Calculated properties

compound  space group  theory  ΔH_f [eV atom⁻¹]
rhombohedral TbCu3Te3  #148  HSE06  -0.73